DFT results

Task: estimate the r2SCAN+rVV10 result for rhombohedral AlSbO3 (R-3, No. 148).
Answer: G-modulus 35 GPa and Young's modulus E 85 GPa

Task: estimate the r2SCAN+U result for monoclinic iron(II) orthosilicate (P21/m, No. 11).
Answer: maximum local magnetic moment 3.45 Bohr magnetons, magnetization 0.00 T and energy gain of the FM state over the most stable alternative spin configuration -26 meV per magnetic atom
When Fe2SiO4 (fayalite, Pnma) is measured, the ordered moment is 4 μB (for Fe, 10 K, M2 site, neutron diffraction).

Task: estimate the r2SCAN+rVV10 result for Ba3H4Cl (P-31m).
Answer: formation energy from the elements -1.1 eV atom⁻¹

Q: What does r²SCAN give for cubic intermetallic TaVCo2 (Fm-3m, No. 225)?
A: The net spin moment is 1.0 Bohr magnetons per atom.

Task: estimate the r²SCAN result for orthorhombic intermetallic Co2Ni (Pnma, No. 62).
Answer: mean atomic volume 11 Å³ per atom

Q: What does r2SCAN+U+rVV10 give for RbVMoCl6 (P312)?
A: The maximum local magnetic moment is 2.48 Bohr magnetons, the magnetization is 0.00 T and the energy gain of the FM state over the most stable alternative spin configuration is -4 meV per magnetic atom.

Q: What does r2SCAN+rVV10 give for orthorhombic Rb2Ni3S4 (rubidium nickel sulfide) (Fmmm, No. 69)?
A: The net spin moment is 0.0 Bohr magnetons per atom.

Task: estimate the r2SCAN+rVV10 result for tetragonal Cu2Mn3Te4 (copper manganese telluride) (I-42m, No. 121).
Answer: mean atomic volume 26 Å³ per atom

Task: estimate the r2SCAN+rVV10 result for RbNaNi2F6 (Amm2).
Answer: theoretical density 4.50 g/cm^3 and cohesive energy per atom 4.31 eV atom⁻¹

Q: What does r²SCAN give for monoclinic RbFe(SO4)2 (C2/m, No. 12)?
A: The formation energy from the elements is -1.7 eV atom⁻¹.

Task: estimate the r²SCAN result for hexagonal V4C2N (P63/mmc, No. 194).
Answer: theoretical density 5.92 g/cm^3, cohesive energy per atom 6.32 eV atom⁻¹ and density of states at the Fermi level 0.32 per eV per atom

Task: estimate the r2SCAN+U result for rhombohedral Fe4Al3CrO12 (iron aluminum chromium oxide) (R3, No. 146).
Answer: net spin moment 0.1 Bohr magnetons per atom